S-substituted 4H-SiC (P63mc, 2.78% of Si atoms replaced, dopant density 1.3×10²¹ cm⁻³) (ordered neutral dopants, h site next to 4 C, undoped-host r2SCAN lattice, site symmetry Cs, no SOC) was studied in TASK on r2SCAN geometries (remark: not checked against measurements; another form is close in energy, and other methods may prefer it), where its dopant-induced energy shift of the lowest-lying state split from the valence-band edge equals -0.410 eV, its share of the valence-band-edge spectral weight in the lowest split level equals 10 %, its dopant-induced energy shift of the second-lowest-lying state split from the valence-band edge equals -0.037 eV, its second-lowest-sublevel spectral weight of the split valence band edge E$_{v}$ equals 48 %, its shift of the third-lowest valence-band-edge sublevel upon doping equals 0.215 eV and its spectral weight of level 3 (third-lowest in energy) of the split valence band edge equals 31 %.
2H-MoTe$_{2}$ (P63/mmc) substitutionally doped with tin to 5.4×10²⁰ cm⁻³ (4.17% of the molybdenum sites) (neutral dopants periodically arranged in the layered bulk, cell fixed to the undoped r2SCAN+rVV10 one, spin-orbit interaction omitted) was studied in TASK on r2SCAN+rVV10 geometries (remark: not checked against measurements; the valence band edge is ill-defined), where its shift due to doping of the lowest-energy minority-spin level arising from the splitting of the valence band maximum (VBM) equals -0.136 eV, its minority-spin spectral weight carried by the lowest level arising from the splitting of the valence band maximum (VBM) equals 40 %, its minority-spin VB edge shift (doped − undoped), second-lowest split level equals -0.071 eV and its minority-spin spectral weight carried by the second-lowest level arising from the splitting of the valence band maximum (VBM) equals 46 %.